Simulation summary

crystal, space group, case, theory, remark, result
ZrSnS4, Cm, -, TM, doubtful: it includes the strain energy of another functional's geometry, E_form -1.05 eV atom⁻¹
Cr3Si-type PtNb3, -, "Ge dopant on a Nb site, sublattice concentration 1/24", DFT-r2SCAN, -, lattice parameter a 5.165 Å; average distance from the dopant site to its 14 nearest neighbors 3.004 Å; ΔV_atom/V_atom -0.352 %
ZnAgAuPt, No. 99, -, PET-MAD-S 1.6 (machine-learned potential), -, volume 16.0 Å^3/atom
delafossite InCuO2, -, "Nb dopant on an In site, sublattice concentration 1/7", DFT-r2SCAN, -, lattice parameter a 3.328 Å; lattice constant c 17.38 Å; average distance from the dopant site to its 6 nearest neighbors 2.082 Å; ΔV_atom/V_atom 0.969 %
Nb3ZrCN3, No. 156, -, DFT-PBEsol, -, minimum optical phonon frequency ω_min at the Γ point (imaginary modes negative) 110.7 1/cm
PdP2S6, C2, "sheet, 3 layers", DFT (LDA), -, conduction-band effective mass 0.58 m_0
ordered In0.25Al0.75N, No. 4, "neutral In antisite on the Al site (site 1 of 3), 32-atom supercell, elemental reference states", vdW-DF-C09, doubtful: it includes the strain energy of another functional's geometry, energy of formation 3.49 eV
ordered Sn0.1Ge0.9, No. 8, "P dopant on a Ge site (site 4 of 5), sublattice concentration 1/27", DFT-HSE06, -, DOS within ~0.4 eV of E_F 0.166 states/eV per atom
TaLiNa2S4, No. 111, "W dopant on a Ta site, sublattice concentration 1/4", DSH, -, calculated energy separation between the highest filled and lowest empty states 3.393 eV; total magnetization of the cell 1 μ_B; maximum local spin moment 0.747 μ_B
BiSe2, No. 2, -, r2SCAN+D3(BJ), -, lattice parameter a 4.105 Å; unit-cell parameter b 5.956 Å; lattice constant c 8.030 Å; theoretical density 6.907 g cm⁻³; average distance from each atom to its closest neighbor 2.586 Å; mean interatomic distance between bismuth and its 5 nearest neighbouring atoms 2.904 Å
Al3ScSe4Te2, No. 5, -, DFT-PBEsol, -, volume 24.2 Å^3/atom
Bi3Pd2Ba, No. 166, "neutral H interstitial defect, 24 atoms/cell", DFT-HSE06, -, DOS within ~0.4 eV of E_F 0.310 states/eV per atom